Simulation summary

Calculations on ScInSi2O7 (No. 74) with SevenNet-0 (machine-learned potential) yield a V/N of 9.7 Å3/atom.
With DFT-r2SCAN, we obtain for CaIr2In7 (No. 139) a V/N of 22.8 Å3/atom.
With DFT-PBEsol, we obtain for La2Al4SnSi3 (No. 38) a V/N of 20.2 Å3/atom.
Calculations on ZrPd6Au2 (C2/m) with EAM (force field) yield a V/N of 16.3 Å3/atom.
Calculations on FeCo4Si3 (Cmmm) with DFT-PBEsol yield a V/N of 10.3 Å3/atom.
With PET-OMat-S (machine-learned potential), we obtain for Hf4Ir4Co4ZnIn3 (No. 215) a V/N of 16.0 Å3/atom.
Calculations on Nb12Bi3Sb (No. 202) with PET-MAD-S 1.6 (machine-learned potential) yield a V/N of 19.0 Å3/atom.
Calculations on Co2FeGe (No. 221) with DFT-r2SCAN yield a V/N of 11.7 Å3/atom.
With DFT-PBEsol, we obtain for SnSSe (No. 216) a V/N of 24.8 Å3/atom.
Calculations on BaSr5Ti4O14 (No. 65) with DFT-r2SCAN yield a V/N of 13.2 Å3/atom.
Calculations on HfZrSe2H4 (No. 6) with DFT-HSE06 yield a V/N of 12.0 Å3/atom.
Calculations on Sc3Te (No. 63) with HISS+SOC yield a V/N of 23.7 Å3/atom.
With DFT-r2SCAN, we obtain for CaIrInGa2Al (No. 51) a V/N of 19.4 Å3/atom.
With SevenNet-0 (machine-learned potential), we obtain for BaCa3Au2O4Cl2 (No. 6) a V/N of 21.4 Å3/atom.
With DFT-PBEsol, we obtain for Fe2Ni3Cu (No. 123) a V/N of 10.8 Å3/atom.
With MACE-MPA-0 (machine-learned potential), we obtain for MoRu3Al2 (No. 123) a V/N of 14.0 Å3/atom.
Calculations on H3OBr (No. 160) with r²SCAN+D3(BJ) yield a V/N of 12.9 Å3/atom.
With PET-MAD-S 1.6 (machine-learned potential), we obtain for TiRhPtAu (No. 119) a V/N of 15.3 Å3/atom.
Calculations on Ta5Mn4Fe (P4/mmm) with DFT-PBEsol yield a V/N of 13.8 Å3/atom.
With PET-OMat-S (machine-learned potential), we obtain for MgZnS2 (Pnma) a V/N of 20.5 Å3/atom.
With PET-OMAD-S (machine-learned potential), we obtain for Y2Pt2Ga (No. 127) a V/N of 20.5 Å3/atom.
Calculations on Au4Si (I-42m) with DFT-r2SCAN yield a V/N of 18.0 Å3/atom.
With DFT-r2SCAN, we obtain for TaPd (No. 129) a V/N of 16.4 Å3/atom.
Calculations on Ru4GeSi3 (No. 123) with DFT-r2SCAN yield a V/N of 12.7 Å3/atom.